Calculated properties

r²SCAN on r²SCAN+rVV10 geometries predicts that a suspended 12-cation-layer-thick TiO₂ membrane cut parallel to the (110) plane of anatase (I41/amd) (H₂O uptake: 3 per 25 Å² per face) (remark: the same calculation in r2SCAN+rVV10 missed its lab check) has a surface energy γ (mean of both faces, relative to the crystal and free H2O at 0 K) of -0.71 J m-2 and a binding energy per adsorbed H₂O relative to the pristine film (negative for favorable binding) of -1.081 eV.